At the r2SCAN+rVV10 level, LaGaSe2 (space group P2_1/m, no. 11) shows an average Bader volume per La atom of 21.1 Å^3, an average Bader volume per Ga atom of 18.5 Å^3 and an average Bader volume per Se atom of 29.5 Å^3.
At the r2SCAN+U+rVV10 level, CdMnH2Cl8 (space group C2/m, no. 12) shows an average Bader volume per Cd atom of 15.9 Å^3, an average Bader volume per Mn atom of 8.4 Å^3, an average Bader volume per H atom of 3.0 Å^3 and an average Bader volume per Cl atom of 28.9 Å^3.
At the r²SCAN level, CaLaAu2Zn2 (space group P-3m1) shows an average Bader volume per Ca atom of 13.9 Å^3, an average Bader volume per La atom of 22.7 Å^3, an average Bader volume per Au atom of 30.6 Å^3 and an average Bader volume per Zn atom of 19.1 Å^3.
According to r2SCAN+U, Ba2CaCeGd2Cu2Ti2O14 (space group P4mm) has an average Bader volume per O atom of 12.7 Å^3.
According to r²SCAN, SrPdIrO6 (space group P-31c, no. 163) has an average Bader volume per Sr atom of 17.7 Å^3, an average Bader volume per Pd atom of 11.1 Å^3, an average Bader volume per Ir atom of 10.8 Å^3 and an average Bader volume per O atom of 14.3 Å^3.
According to r²SCAN, Pt3In2Sb (space group Cmcm, no. 63) has an average Bader volume per Pt atom of 22.4 Å^3, an average Bader volume per In atom of 17.6 Å^3 and an average Bader volume per Sb atom of 19.8 Å^3.
At the r²SCAN level, CaAu5In (space group I-4m2, no. 119) shows an average Bader volume per Ca atom of 13.7 Å^3, an average Bader volume per Au atom of 22.1 Å^3 and an average Bader volume per In atom of 16.0 Å^3.
At the r²SCAN level, Cs2LiAg3F12 (space group R-3, no. 148) shows an average Bader volume per Cs atom of 35.8 Å^3, an average Bader volume per Li atom of 3.0 Å^3, an average Bader volume per Ag atom of 14.0 Å^3 and an average Bader volume per F atom of 15.1 Å^3.
According to r2SCAN+rVV10, AcS (space group Fm-3m, no. 225) has an average Bader volume per Ac atom of 26.5 Å^3 and an average Bader volume per S atom of 29.6 Å^3.
According to r²SCAN, La3InGe (space group Fmmm, no. 69) has an average Bader volume per La atom of 27.0 Å^3, an average Bader volume per In atom of 37.6 Å^3 and an average Bader volume per Ge atom of 32.6 Å^3.
At the r²SCAN level, TiNbCu (space group P4/nmm, no. 129) shows an average Bader volume per Ti atom of 11.5 Å^3, an average Bader volume per Nb atom of 19.1 Å^3 and an average Bader volume per Cu atom of 15.7 Å^3.
According to r²SCAN, Cr3AsN (space group I4/mcm, no. 140) has an average Bader volume per Cr atom of 10.2 Å^3, an average Bader volume per As atom of 19.2 Å^3 and an average Bader volume per N atom of 9.8 Å^3.
At the r2SCAN+rVV10 level, AcH2I (space group P-3m1, no. 164) shows an average Bader volume per Ac atom of 24.1 Å^3, an average Bader volume per H atom of 10.4 Å^3 and an average Bader volume per I atom of 46.7 Å^3.
According to r2SCAN+U, PbGa2UBr8 (space group P2/m, no. 10) has an average Bader volume per Pb atom of 26.3 Å^3, an average Bader volume per Ga atom of 25.4 Å^3, an average Bader volume per U atom of 20.6 Å^3 and an average Bader volume per Br atom of 41.6 Å^3.
According to r²SCAN, HfNbNi2Si4 (space group P4mm) has an average Bader volume per Hf atom of 13.4 Å^3, an average Bader volume per Nb atom of 13.9 Å^3, an average Bader volume per Ni atom of 11.9 Å^3 and an average Bader volume per Si atom of 15.7 Å^3.
At the r²SCAN level, Sc2Sb (space group I4/mmm) shows an average Bader volume per Sc atom of 15.2 Å^3 and an average Bader volume per Sb atom of 40.0 Å^3.
At the r²SCAN level, Nb3WMo6 (space group P21/m) shows an average Bader volume per Nb atom of 14.7 Å^3, an average Bader volume per W atom of 17.1 Å^3 and an average Bader volume per Mo atom of 16.9 Å^3.
According to r²SCAN, EuMn2GeN (space group Cmcm, no. 63) has an average Bader volume per Eu atom of 17.6 Å^3, an average Bader volume per Mn atom of 13.0 Å^3, an average Bader volume per Ge atom of 21.9 Å^3 and an average Bader volume per N atom of 14.1 Å^3.
According to r²SCAN, Ta4V2Au3C3 (space group C2/c) has an average Bader volume per Ta atom of 12.7 Å^3, an average Bader volume per V atom of 9.3 Å^3, an average Bader volume per Au atom of 21.7 Å^3 and an average Bader volume per C atom of 11.0 Å^3.
At the r2SCAN+rVV10 level, BaLaAuTe2S (space group Cmcm, no. 63) shows an average Bader volume per Ba atom of 27.4 Å^3, an average Bader volume per La atom of 21.8 Å^3, an average Bader volume per Au atom of 25.3 Å^3, an average Bader volume per Te atom of 40.4 Å^3 and an average Bader volume per S atom of 26.6 Å^3.
At the r²SCAN level, BaEu2PtO5 (space group P-4b2, no. 117) shows an average Bader volume per Ba atom of 22.6 Å^3, an average Bader volume per Eu atom of 14.7 Å^3, an average Bader volume per Pt atom of 18.0 Å^3 and an average Bader volume per O atom of 12.5 Å^3.
At the r2SCAN+rVV10 level, La7PtCl12 (space group R-3, no. 148) shows an average Bader volume per La atom of 23.5 Å^3, an average Bader volume per Pt atom of 36.9 Å^3 and an average Bader volume per Cl atom of 34.8 Å^3.
At the r2SCAN+U level, CaMgCrO4F (space group C2/c, no. 15) shows an average Bader volume per Ca atom of 12.1 Å^3, an average Bader volume per Mg atom of 4.5 Å^3, an average Bader volume per Cr atom of 7.5 Å^3, an average Bader volume per O atom of 15.1 Å^3 and an average Bader volume per F atom of 13.0 Å^3.
According to r²SCAN, AuSbOSe (space group P2_1, no. 4) has an average Bader volume per Au atom of 32.1 Å^3, an average Bader volume per Sb atom of 23.9 Å^3, an average Bader volume per O atom of 15.9 Å^3 and an average Bader volume per Se atom of 29.2 Å^3.
At the r²SCAN level, CeMg2Rh3 (space group P-3m1) shows an average Bader volume per Ce atom of 17.4 Å^3, an average Bader volume per Mg atom of 5.6 Å^3 and an average Bader volume per Rh atom of 24.1 Å^3.
According to r2SCAN+rVV10, TlIrBr6 (space group C2/m, no. 12) has an average Bader volume per Tl atom of 22.4 Å^3, an average Bader volume per Ir atom of 16.1 Å^3 and an average Bader volume per Br atom of 34.6 Å^3.
According to r2SCAN+U, O3-NaCoO2 (space group R-3m, no. 166) has an average Bader volume per Na atom of 7.2 Å^3, an average Bader volume per Co atom of 7.4 Å^3 and an average Bader volume per O atom of 11.3 Å^3.
At the r2SCAN+rVV10 level, C16H16FNO3 (space group P2_1, no. 4) shows an average Bader volume per C atom of 9.8 Å^3, an average Bader volume per H atom of 6.4 Å^3, an average Bader volume per O atom of 13.2 Å^3, an average Bader volume per N atom of 16.2 Å^3 and an average Bader volume per F atom of 17.0 Å^3.
According to r²SCAN, CaAl4S7 (space group Pmn21) has an average Bader volume per Ca atom of 16.1 Å^3, an average Bader volume per Al atom of 5.2 Å^3 and an average Bader volume per S atom of 34.8 Å^3.
At the r²SCAN level, La2NiGa (space group P2_1/m, no. 11) shows an average Bader volume per La atom of 26.4 Å^3, an average Bader volume per Ni atom of 22.8 Å^3 and an average Bader volume per Ga atom of 26.6 Å^3.
According to r²SCAN, Mg2Pd8Al (space group C2/m) has an average Bader volume per Mg atom of 5.4 Å^3, an average Bader volume per Pd atom of 18.4 Å^3 and an average Bader volume per Al atom of 7.2 Å^3.
According to r²SCAN, CaIrZnSn (space group Cmc21) has an average Bader volume per Ca atom of 13.7 Å^3, an average Bader volume per Ir atom of 26.4 Å^3, an average Bader volume per Zn atom of 16.8 Å^3 and an average Bader volume per Sn atom of 24.9 Å^3.